Calculated properties

## IGZO in P2/m, No. 10, Co replacing Ga, cation-ordered structure, lowest-energy configuration for each charge state
r²SCAN results
remark: the supercell may bias an open shell's anisotropy; not checked against measurements
slope of the defect formation energy versus biaxial strain in the (001) plane (tensile positive) for charge state 0: 1 meV/%
strain coefficient of the formation energy for uniaxial stress along [100], tension positive, charge state q = 0: 11 meV/%

## monoclinic hafnium oxide in P2$_{1}$/c, No. 14, F replacing O, lowest formation energy configuration for each q
HSEsol results
remark: the supercell may bias an open shell's anisotropy; not checked against measurements
slope of the defect formation energy versus biaxial strain in the (001) plane (tensile positive) for charge state 0: -20 meV/%
strain coefficient of the formation energy for uniaxial stress along [100], tension positive, charge state q = 0: -36 meV/%